Calculated properties

r²SCAN+rVV10 run on Si(100)-(2×1) surface made up of H–Si–Si–OH dimers with all OH groups on one side of the row, band of the skeletal bend at Mo bonded to four O (mixed with the motion of the slab's own bonds; one mode per cell) at the reacting site after the step O-H* + O-MoO2Cl* → (O)2MoO2* + HCl (earlier: MoO2Cl2 binds at O-H and loses Cl as HCl), A_cell = 1.2 nm² (remark: the product may have lower forms; less sure, as it couples to atoms that were held) finished: vibrational frequency in the harmonic approximation = 337 cm⁻¹, harmonic wavenumber ν̃ of the deuterated analogue (D instead of H) = 337 cm⁻¹
r²SCAN+rVV10 run on tetragonal (P42/nmc) phase of ZrO2 doped with Sc on 12.5% of cation sites, with 3.12% of the O sites vacant for charge compensation, epitaxial constraint: polar phase (111), biaxial strain +2%, orientation of lowest energy for this phase, 1 SQS, Zr28Sc4O62 (remark: the tetragonal cell is distorted, and is tetragonal only on average) finished: effective coordination number of Sc = 5.9, mean bond length at Sc sites = 2.141 angstrom, effective coordination number of Zr = 6.6, mean bond length at Zr sites = 2.150 angstrom, effective coordination number of O = 3.4, mean bond length at O sites = 2.152 angstrom
r²SCAN run on amorphous In-Zn-O with In:Zn = 2:1, O atom (bonded to 3 In; to 3 In and 1 Zn without the defect; 2.39 Å from the defect) at interstitial H (charge -1; as H on metal; nearest metals In at 1.7 Å, Zn at 1.8 Å, In at 2.1 Å, In at 3.3 Å and In at 3.4 Å) (remark: not checked against measurements; a learned potential made the glass; usually not the lowest form at this charge; without the cell's charged background, about 0.2 eV higher per unit of positive charge; with the core hole its sign may differ) finished: initial-state ΔBE(O 1s) vs. the O mean in the defect-free film = -0.29 eV, defect-induced initial-state shift in the O 1s binding energy of the same atom = -0.47 eV
ωB97M-V/SMD//B3LYP-D4 run on aqueous cleavage of the Ge-O bond in Ge(GeH3)3-OGeH3 (cluster model of germanium's native oxide) by HF2⁻, with 3 extra explicit water molecules and 1 M etchant, via an associative route (remark: this method missed its lab check) finished: Gibbs free energy of the reactant complex relative to the separated reactants at 25 °C = 23.0 kJ/mol, ΔG(INT) vs. separated reactants (adduct, 25 °C) = 34.8 kJ/mol, Gibbs energy of the second transition state relative to the separated reactants (Ge-F forms, Ge-O breaks and H transfer, 25 °C) = 57.0 kJ/mol, relative free energy of the product complex (PC) at 25 °C, with the sum of the isolated reactants set to zero = 12.6 kJ/mol
LAK on r²SCAN geometries run on amorphous In-Ga-Zn-O (In:Ga:Zn = 3:1:1), O atom (bonded to 3 In and 1 Zn; 2.76 Å from the defect) at an O vacancy (charge +2; the missing O was bonded to 3 In; nearest metals In at 2.2 Å, In at 2.5 Å, In at 3.1 Å, Ga at 3.5 Å and In at 3.5 Å) (remark: such values missed their lab check; a learned potential made the glass) finished: oxygen-17 quadrupolar coupling C_Q = 3.36 MHz
r²SCAN+rVV10 run on a shorted capacitor of wurtzite GaN (0001) between IrO2-ended SrIrO3(001) electrodes, 8 cation planes thick, cubic perovskite SrIrO3 strained to fit the film, single domain, planes counted from the interface that the polarization points away from (remark: not checked against measurements; an electrode reconstructed; an interface reacted) finished: local cation–anion polar displacement normal to the interface at cation plane 7 = 0.64 angstrom, local cation–anion polar displacement normal to the interface at cation plane 8 = 0.64 angstrom
PBEsol on HSE06 geometries run on bilayer of a-Al2O3 on top of a-InGaZnO4, O vacancy with 2 N in place of 2 O beside it (charge +2; 0.6 Å into the amorphous Al2O3 from the interface; nearest its centre are N at 0.5 Å, N at 1.1 Å and Al at 1.8 Å) in a stack (remark: atoms' shifts narrowly missed their lab check; one small model of the interface; includes a wider rearrangement of the stack; an unsure alignment; atoms move off their sites) finished: defect-induced initial-state O 1s core-level shift for one atom 2.7 Å from the defect center = 0.31 eV, defect-induced initial-state Al 2p core-level shift for one atom 2.7 Å from the defect center = 0.28 eV, defect-induced initial-state In 3d core-level shift for one atom 2.8 Å from the defect center = 0.42 eV, defect-induced initial-state O 1s core-level shift for one atom 3.1 Å from the defect center = 0.70 eV, defect-induced initial-state O 1s core-level shift for one atom 3.3 Å from the defect center = 0.44 eV, defect-induced initial-state O 1s core-level shift for one atom 3.4 Å from the defect center = 0.63 eV
rev-vdW-DF2 run on Ti(N(CH3)2)2Cl2* on Si/Ti-terminated Ti5Si3(0001) (remark: this method missed its lab check) finished: E_ad (negative = bound) = -3.40 eV, formation energy E_f with respect to solid titanium and gaseous CH4, NH3, HCl and H2 = -3.36 eV
r²SCAN on r²SCAN+rVV10 geometries run on (111) facet of In2O3 in the bixbyite structure, hydroxylated to 3.4 bridging OH per nm², C atom (in C12H33HfN4; bonded to 3 H and N; C-N 1.46 Å; one of 3 alike) of reacted Hf(NEtMe)4 (turned into C12H33HfN4 (with H from the slab, on O)), coverage 0.56 × 10¹⁴ cm⁻² (remark: other products may be lower) finished: Q_Bader of C (ground state) = 0.30 e, Bader charge of C with the core hole (hole charge included) = -0.78 e, number of electrons gained by the adsorbate on core-hole formation from Bader analysis, which overestimates the charge transfer = 0.13, CLS_max − CLS_min for C 1s over like atoms (initial state) = 0.10 eV
r²SCAN run on a-Ga2O3, Ga atom (bonded to 4 O; 2.46 Å from the defect) at interstitial H (charge +1; as a hydroxyl; nearest metals Ga at 2.4 Å, Ga at 2.5 Å, Ga at 2.5 Å, Ga at 2.6 Å and Ga at 3.0 Å) (remark: such values missed their lab check; a learned potential made the glass) finished: ⁷¹Ga quadrupole coupling constant (C_Q) = -7.5 MHz, EFG tensor asymmetry = 0.34
r²SCAN run on interfacial Cr at coincident Cu(111)/Ru(0001), A = 0.72 nm² per solute, coincidence lattice of 13:12 surface meshes, azimuthal rotation 16.1°, Ru strained by -2.7% and -2.7% (remark: not checked against measurements; an idealized interface, with no sites tried inside the Ru; the conductor would break within itself first) finished: solute energy on the Ru cleavage surface minus that on a substitutional site in bulk Cu (negative means segregation) = 0.02 eV
rev-vdW-DF2 run on α-cristobalite SiO2(101) with 4.9 single silanols per nm², band of the O-H stretch of OH bonded to Si (one mode per cell) at the reacting site after the step O-H* + HfCp2Cl2 → O-Hf(C5H5)2Cl* + HCl, 1.6 nm² cell (remark: such values missed their lab check in r2SCAN+rVV10; the product may have lower forms) finished: vibrational frequency in the harmonic approximation = 3679 cm⁻¹